DFT results

Crystal	Space group	Case	Functional	Remark	Lowest resonant phonon-scattering frequency, sharp or broad, from the scattering phase shifts [THz]
monoclinic HfO2	P21/c	As on Hf's site, charge +1	r²SCAN + T-matrix	not checked against measurements; the defect's scattering is probably a little low; a charged defect's resonance can depend on the cell's size; the host's anharmonic force constants fit less well than usual	4.4
AlN	-	As_i center, in the q = -1 charge state	HSE06 (partly with r²SCAN force constants) + T-matrix	not checked against measurements; the defect's scattering is probably a little low; a charged defect's resonance can depend on the cell's size; rough, as a distortion around the defect is nearly unstable	2.0
cubic diamond (C)	-	Ce_C center, in the q = +2 charge state	r²SCAN + T-matrix	not checked against measurements	5.2
β-Si3N4	-	Ti_Si center, electrically neutral	r²SCAN + T-matrix	not checked against measurements; this method makes the pure crystal's conductivity far too high	5.4